{"formula": "GaAl₂As₂Sb", "sg": "#44", "case": "(010) plane strained biaxially by +3.6%", "xc": "GGA-PBEsol", "lowest optical-branch frequency at the BZ center (negative for an imaginary mode) [1/cm]": 70.17, "average lattice thermal conductivity at room temperature [W m-1 K-1]": 22.83, "κ_l,avg (300 K, no isotope scattering) [W m-1 K-1]": 23.14}
{"formula": "PtSeTe", "sg": "#164", "case": "-0.75% strain applied along the [11̄00] axis", "xc": "HSE06+D3(BJ)", "density of states N(E) averaged over approximately E_F ± 0.2 eV [states/eV per atom]": 0.280, "strain energy E_s [meV/atom]": 0.554, "tension-positive uniaxial stress [GPa]": -1.122}
{"formula": "BN", "sg": "F-43m", "case": "-1% biaxial strain in the (111) plane", "xc": "PET-OMAD-S (machine-learned potential)", "strain energy E_s [meV/atom]": 3.701, "average in-plane stress (tensile positive) [GPa]": -10.27}
{"formula": "tetragonal silicon disulfide", "sg": "#122", "xc": "mBJ", "theoretical bandgap energy [eV]": 4.20}